r2SCAN+rVV10 gives CsRbC2O4 (space group Pmc21) a bulk modulus B0 of 33 GPa.
r2SCAN+U predicts that Ca1 Co3 O12 Ti4 (space group Im-3) has a bulk modulus B0 of 221 GPa.
DFT (r2SCAN) predicts that Hg3 Ni2 Ti1 (space group Fd-3m) has a bulk modulus B0 of 109 GPa.
r2SCAN+rVV10 predicts that CsZr4N5 (space group Cmmm) has a bulk modulus B0 of 168 GPa.